Simulation summary

Measurements on unstrained ZnTe (zincblende, F-43m) find a static permittivity of 9.7 (300 K). Within GGA-PBEsol, wurtzite ZnTe ((10-10) plane strained biaxially by -2.4%) (remark: doubtful) is found to have a static dielectric constant ε_0 of 10.7.

Within r2SCAN+D3(BJ)-ATM, RbCdYBr6 in P312, no. 149 is found to have a static dielectric constant ε_0 of 6.8.

Mg2Cd2Se3S in P1 was studied in GGA-PBEsol, where its static dielectric constant ε_0 equals 10.1.

Cu2SiS2Te in Imm2, no. 44 (P = 12 GPa) was studied in r²SCAN (remark: doubtful), where its static dielectric constant ε_0 equals 10.5.